{"formula": "gaseous Mn(thd)2", "case": "thd: 2,2,6,6-tetramethyl-3,5-heptanedionato", "xc": "r²SCAN-D4//PBE0-D3(BJ)", "energy of the quartet relative to the sextet [kJ/mol]": 34.3}